Calculated properties

crystal	symmetry	method	Voigt–Reuss–Hill shear modulus [GPa]	modulus of elasticity (Hill average) [GPa]	elastic tensor component C11 [GPa]	elastic tensor component C12 [GPa]	elastic tensor component C13 [GPa]
SrGeF6	R-3m	optB88-vdW	26.77	71.00	94.41	57.16	38.01